First-principles data

We ran harmonic transition-state theory on rev-vdW-DF2 on the H-transfer step from adsorbed CH3CH2C to the Rh(100) surface, CH3CH2C* → CH3CHC* + H* (remark: this method missed its lab check on barriers) and found that its log₁₀ of the forward rate constant kf (s⁻¹) at 200 °C is 7.7, its log₁₀ of the forward rate constant kf (s⁻¹) at 300 °C is 8.6, its log₁₀ of the forward rate constant kf (s⁻¹) at 400 °C is 9.3 and its lg(k_rev/s⁻¹) at 300 °C, site-normalised, unit coverages is 7.8.